DFT results

## FeO in I4₁/a
r2SCAN+U results
density ρ: 5.80 g cm⁻³
observed: FeO (wüstite, NaCl type, Fm-3m): density 5.7 g/cm³ (iron-deficient Fe1-xO)

## LiLuTe₂ in R3̄m
HSE results
computed direct band gap: 3.17 eV
density ρ: 6.54 g cm⁻³

## CeCrOsO₆ in Pna2₁
r2SCAN+U results
density ρ: 7.60 g cm⁻³

## ZrPdP in Pnma
r²SCAN results
formation energy per atom: -1.2 eV/atom

## LiIr₂P₂ in P3₁21
r²SCAN results
total magnetic moment per atom: 0.0 μB/atom

## K4Pt3O8 in R-3m
r²SCAN results
total magnetic moment per atom: 0.0 μB/atom

## BaFeF₄ in Cmc2₁
r2SCAN+U results
density ρ: 4.88 g cm⁻³
energy relative to competing phases: -4 meV atom⁻¹
observed: density 4.74 g/cm³

## Sr₂CrOsO₆ in P4/mcc
r2SCANh results
computed E_g: 1.8 eV

## Zn₂NI in Pnma
r²SCAN results
cell volume per atom: 20 Å^3/atom

## Si₂H₅Cl₃ in P1
r2SCAN+D4 results
density ρ: 1.49 g cm⁻³

## ScZrTaB₆ in Amm2
r²SCAN results
shear modulus μ: 244 GPa
modulus of elasticity: 553 GPa

## RbSrLaI₆ in P312
HSE results
computed E_g: 3.9 eV